First-principles data

r2SCAN on HSE06 geometries run on low quartz (silica), interstitial Li complexed with Ga replacing Si, charge -1, spin 1/2, about C1 symmetry, nucleus: O with 1 Si at 1.57 Å and 1 Ga at 1.88 Å, 1.88 Å from the atom with the most spin (remark: this charge is never the stable one; in a test radical the isotropic part was over 25% off the all-electron value) finished: isotropic ¹⁷O hyperfine constant A_iso = -123 MHz, ¹⁷O dipolar hyperfine coupling T (A∥ = a_iso + 2T) = -19.4 MHz